Within r2SCAN+SOC, tetragonal BaIrZn3 (I4mm, no. 107) is found to have a volume of 21.8 Å³ per atom.